Simulation summary

## Sn2S3Te (space group Ima2), neutral S interstitial, 24-atom cell
GGA-PBE results
computed widest band gap in the vicinity of the Fermi level: 0.217 eV
computed ε(lowest unoccupied) − ε(highest occupied): 0.217 eV

## SrMg2N2 (space group P-3m1, no. 164), Sr_i (q = 0), 30-atom host supercell
B3LYP results
computed widest band gap in the vicinity of the Fermi level: 2.478 eV
computed ε(lowest unoccupied) − ε(highest occupied): 0.326 eV
largest atomic spin magnetic moment: 0.000 μB

## MgZnW2O8 (space group P2, no. 3), W-site vanadium (site 1 of 2), 1-in-8 replacement
optB88-vdW results
computed widest band gap in the vicinity of the Fermi level: 2.659 eV
computed ε(lowest unoccupied) − ε(highest occupied): 0.000 eV

## chalcopyrite ZnSnP2 (space group I-42d, no. 122)
SCAN results
computed widest band gap in the vicinity of the Fermi level: 1.360 eV
computed ε(lowest unoccupied) − ε(highest occupied): 1.360 eV
observed: band gap 1.45 eV (chalcopyrite)

## LiAlH4 (space group Cmm2, no. 35), O_H (1-fold site), +0.75% equibiaxial strain parallel to (110), O doping level 12.5%
GGA-PBEsol results
computed widest band gap in the vicinity of the Fermi level: 2.321 eV
computed ε(lowest unoccupied) − ε(highest occupied): 0.000 eV

## WMo3S5Se3 (space group Pm, no. 6), Mo-site vanadium (next to 5 S and 1 Se), 1-in-6 replacement
PBE+D3(BJ) results
computed widest band gap in the vicinity of the Fermi level: 0.573 eV
computed ε(lowest unoccupied) − ε(highest occupied): 0.000 eV

## Hg2CdTe3 (space group C2), under -1.2% of biaxial strain in the (001) plane (on the ordered crystal's own axes)
HSE06@PBE results
computed widest band gap in the vicinity of the Fermi level: 1.093 eV
computed ε(lowest unoccupied) − ε(highest occupied): 1.093 eV

## W4S7Te (space group P3m1, no. 156), Mo_W (site 4 of 4), 1-in-12 replacement
r2SCAN+rVV10 results
computed widest band gap in the vicinity of the Fermi level: 0.419 eV
computed ε(lowest unoccupied) − ε(highest occupied): 0.419 eV

## GeSi3O8 (space group C2, no. 5)
r2SCAN+D3(BJ) results
computed widest band gap in the vicinity of the Fermi level: 5.617 eV
computed ε(lowest unoccupied) − ε(highest occupied): 5.617 eV

## KLi2PS4 (space group I-42m, no. 121)
optB86b-vdW results
computed widest band gap in the vicinity of the Fermi level: 2.456 eV
computed ε(lowest unoccupied) − ε(highest occupied): 2.456 eV

## In3Ga2Al3N8 (space group Pm, no. 6), C_N (site 5 of 8), 12.5% C-doped
HSE results
remark: doubtful
computed widest band gap in the vicinity of the Fermi level: 0.477 eV
total spin moment per cell: 0.000 μB
largest atomic spin magnetic moment: 0.000 μB

## BC15, freestanding sheet, mid pair
GGA-PBEsol results
computed widest band gap in the vicinity of the Fermi level: 0.384 eV
computed ε(lowest unoccupied) − ε(highest occupied): 0.000 eV

## Nb2O5, V_Nb (q = 0) (5-fold site) in a sheet, 28-atom host supercell
HSE results
remark: doubtful
computed widest band gap in the vicinity of the Fermi level: 2.164 eV

## WMoO6 (space group P21/m)
HSE06@PBE results
computed widest band gap in the vicinity of the Fermi level: 2.633 eV
computed ε(lowest unoccupied) − ε(highest occupied): 2.633 eV

## Zr3GeO8 (space group Cmmm, no. 65)
GGA-PBE results
computed widest band gap in the vicinity of the Fermi level: 2.397 eV
computed ε(lowest unoccupied) − ε(highest occupied): 2.397 eV

## InGa3As4 (space group P3m1), Sb substituting for As (site 7 of 8), 1 in 24
HSEsol results
computed widest band gap in the vicinity of the Fermi level: 0.582 eV
computed ε(lowest unoccupied) − ε(highest occupied): 0.582 eV
observed: In0.25Ga0.75As (alloy, F-43m): band gap 1.18 eV (film, strained on GaAs, optical measurement)

## ScBiAl2O6 (space group R3, no. 146), Ge_Bi, 1-in-4 replacement
PBEsol0 results
remark: doubtful
computed widest band gap in the vicinity of the Fermi level: 2.244 eV

## WSeTe (space group P-6m2, no. 187), Ta_W (next to 6 Te), 12.5% Ta-doped
DFT-LDA results
computed widest band gap in the vicinity of the Fermi level: 0.367 eV
computed ε(lowest unoccupied) − ε(highest occupied): 0.000 eV

## HfZrS2Se2 (space group Pm, no. 6), Hf_i (q = 0), 24-atom host supercell
GGA-PBE results
computed widest band gap in the vicinity of the Fermi level: 0.476 eV
computed ε(lowest unoccupied) − ε(highest occupied): 0.000 eV

## In2Ga2As3P (space group Fmm2, no. 42), Ga_In (q = 0), -1% biaxial strain in the (010) plane ({100} in the parent tetragonal cell), 32-atom supercell
HSE06@PBE results
computed widest band gap in the vicinity of the Fermi level: 0.806 eV
computed ε(lowest unoccupied) − ε(highest occupied): 0.806 eV

## AlN (space group R3m, no. 160), Pb_Al, +2.25% biaxial strain in the (111) plane, 1/16 doping
GGA-PBEsol results
computed widest band gap in the vicinity of the Fermi level: 2.120 eV
computed ε(lowest unoccupied) − ε(highest occupied): 0.000 eV
observed: undoped AlN (adamantine, P63mc): band gap 6.2 eV (300 K)

## SnC (space group P3m1, no. 156), Ga_Sn (site 1 of 5), 1-in-15 replacement
HSEsol results
computed widest band gap in the vicinity of the Fermi level: 1.667 eV
computed ε(lowest unoccupied) − ε(highest occupied): 0.000 eV

## Al3PAs2 (space group Cc, no. 9), V_P (q = 0), 36-atom host supercell
GGA-PBEsol results
remark: doubtful: the moment doesn't fit the electron count, so bands are partly filled on this k-mesh
computed widest band gap in the vicinity of the Fermi level: 0.466 eV
computed ε(lowest unoccupied) − ε(highest occupied): 0.000 eV

## GaAlSb2 (space group R3m, no. 160)
HSEsol results
computed widest band gap in the vicinity of the Fermi level: 0.967 eV
computed ε(lowest unoccupied) − ε(highest occupied): 0.967 eV